Computed values

AgInGeS₄ in I4̄, No. 82 by r²SCAN => shear modulus 16 GPa, Young's modulus 42 GPa
(101̄4) SrLaScGeO₆ surface in R3, No. 146 by r²SCAN => surface energy 1.3 J/m²
alpha-trisodium phosphate by r²SCAN => energy of formation -2.3 eV per atom [lab value: formation enthalpy -1917.4 kJ/mol (298 K)]
B₁₀O₉N₄ in Amm2, No. 38 by r²SCAN => energy of formation -2.1 eV per atom
Ni₂InSb in P6̄m2, No. 187 by r²SCAN => calculated band gap 0.0 eV
Ba₃CrO₅ in P4/mmm, No. 123 by r²SCAN => density 6.18 g/cm³, energy above competing phases 75 meV/atom, cohesive energy 5.36 eV/atom
CrB-type niobium monoboride in Cmcm, No. 63 by r²SCAN => net moment 0.0 μB per atom
Hf₂V₂WO₁₂ in Pbcn, No. 60 by r²SCAN => shear modulus 30 GPa, Young's modulus 75 GPa
Zr32O9N27 in R-3m by r²SCAN => density 6.89 g/cm³, cohesive energy 7.18 eV/atom, states at Fermi level 0.158 per eV per atom
BaNi₉Al₁₀ in P3m1, No. 156 by r²SCAN => energy of formation -0.6 eV per atom
Sr₇GeN₆ in Pbcn, No. 60 by HSE => calculated band gap 2.1 eV
Ba₄AgHgGeSb in P4/mmm, No. 123 by r²SCAN => volume 35 Å³ per atom
Ti₇V₂Os₈Si₂ in I4/mmm, No. 139 by r²SCAN => bulk modulus 259 GPa
rhodium monotelluride in P6₃/mmc, No. 194 by r²SCAN => energy of formation -0.3 eV per atom
CsK₂In₂AlSe₆ in I4cm, No. 108 by r2SCAN+rVV10 => energy of formation -1.2 eV per atom
Bi₁₄WO₂₄ in P1, No. 1 by r²SCAN => net moment 0.0 μB per atom
(101) Sc₅Ni₃ surface in Pnma, No. 62 by r²SCAN (remark: on (101), next to Sc) => barrier to splitting gaseous CH4 in r2SCAN 0.35 eV, barrier to splitting adsorbed CH4 in r2SCAN 0.57 eV, transition-state energy for splitting CH4 in r2SCAN 0.35 eV
Ni₃CoTe₈ in Pmma, No. 51 by r²SCAN => volume 25 Å³ per atom
NiVO₃ in P1̄, No. 2 by r2SCAN+U => shear modulus 92 GPa, Young's modulus 238 GPa
Cu₈ZnSi in I4/mmm, No. 139 by r²SCAN => shear modulus 46 GPa, Young's modulus 125 GPa
PbMg₂O₄ in Imma, No. 74 by r²SCAN => energy of formation -2.1 eV per atom
trirutile-type Al₂TeO₆ by r2SCAN+rVV10 => calculated band gap 3.1 eV
Ag15HgCd8Ge7BSe32 in P1 by HSEsol => energy of formation -0.3 eV per atom
Bi₄Sb₂Te₃ in P3̄m1, No. 164 by r2SCAN+D4 => net moment 0.0 μB per atom
LiCdSiO₃(OH) in P2₁, No. 4 by r2SCAN+D4 => shear modulus 20 GPa, Young's modulus 55 GPa
hexagonal Bi₂Ge₂Te₅ in P3̄m1, No. 164 by r2SCAN+rVV10 => net moment 0.0 μB per atom
(001) HfSiAs surface in I4/mmm, No. 139 by the study of adsorption in BEEF-vdW (on RPBE's structures) => spread of the adsorption energy of H over BEEF-vdW's ensemble 0.06 eV
Cr₁₁V₄O₂₄ in R3, No. 146, ion: Cu, by: interstitial, directions: 1 by a learned potential (on structures that it relaxed and DFT didn't) => migration barrier for interstitial Cu along the easiest path, by a learned potential 4.99 eV
Rb₂P₃ in Fmmm, No. 69 by r2SCAN+rVV10 => net moment 0.0 μB per atom
Hf₂Ni₃Pd₃ in P6₃/mmc, No. 194 by r²SCAN => density 12.35 g/cm³, energy above competing phases 72 meV/atom, cohesive energy 5.49 eV/atom, states at Fermi level 0.15 per eV per atom
K₁₀Cd₅OTe₉ in C2/m, No. 12 by r2SCAN+rVV10 => energy of formation -1.0 eV per atom
BaYbS₂ in R3̄m, No. 166 by r2SCAN+rVV10 (remark: the magnetic order is undecided) => largest atomic moment 0.12 μB, magnetisation 0.01 T, lead of parallel spins over the best other order 3 meV per magnetic atom